Simulation summary

NbVNa2O6 (Fm-3m, no. 225) was studied in rSCAN, where its cell volume per atom equals 11 Å³/atom.

Within PBEsol, CoFeB2 (P2_1/m, no. 11) is found to have a minimum first-shell distance around Fe of 2.080 Å and a longest Fe–X distance (X = first-shell neighbor) of 2.109 Å.

Ga2PAs (P3m1) (at 1.5 GPa) was studied in PBE (remark: without LO-TO splitting), where its highest optical phonon frequency at Γ equals 353 1/cm.

Within PBEsol, GeSi2N4 (Cc, no. 9) ((001) biaxial strain, ε = +1%) is found to have a calculated direct band gap of 3.239 eV.

SnTiSrBaO6 (F-43m, no. 216) was studied in PBEsol, where its frequency of the lowest Γ-point optical mode (negative values denote imaginary frequencies) equals -65.21 1/cm and its mean electronic dielectric constant ε_∞ equals 5.133.

Within PBE+U, V2InHoO8 (P4/nnc, no. 126) is found to have a ΔE_f of -2.6 eV atom⁻¹.

Within PBEsol, Pb3Ba (R-3m, no. 166) ((0001) biaxial strain, ε = -0.75%) (remark: doubtful) is found to have a strain-induced change in total energy of 0.728 meV/atom.

Within PET-OMAD-S (machine-learned potential), ordered CsAgBr1.5Cl1.5 (Fmm2, no. 42) is found to have a cell volume per atom of 29 Å³/atom.

Within LDA, VSi3C4 (P3m1, no. 156) is found to have a density of states N(E) averaged over approximately E_F ± 0.2 eV of 0.359 states/eV per atom, a spin polarization near the Fermi level of -10.54 % and a largest local spin magnetic moment μ_spin of 0.185 μB.

Ba2ZrNbO6 (P4/mmm) (-0.8% biaxial strain in the (100) plane) was studied in PBE, where its density of states N(E) averaged over approximately E_F ± 0.2 eV equals 0.210 states/eV per atom.

SnHfS3Se (P3m1, no. 156) (ε_[1-100] = -1.2%, uniaxial) was studied in r2SCAN+rVV10 (remark: doubtful), where its CBM effective mass equals 0.45 m₀.

Within PBE, In4NPAs2 (Cm, no. 8) ((001) biaxial strain, ε = +1%) is found to have a strain-induced change in total energy of 1.429 meV/atom and an average in-plane stress (σ_xx + σ_yy)/2 (tensile > 0) of 0.916 GPa.

Y2Sc2InN5 (R3m) was studied in rev-vdW-DF2, where its calculated bandgap equals 0.6 eV.

A sheet of Sn2TeSSe2 (+0.75% biaxial strain in its plane) was studied in HSEsol (remark: doubtful), where its work function Φ equals 5.6 eV.

Within r2SCAN, Li2CuSb (Fm-3m, no. 225) (in the NaLi2Sb lattice) is found to have a mean distance to the closest neighbouring atom of 2.952 Å and an average distance from the Cu site to its 8 nearest neighbors of 2.952 Å.

Al3NiRhIr (P3m1, no. 156) was studied in SevenNet-0 (machine-learned potential), where its cell volume per atom equals 13 Å³/atom.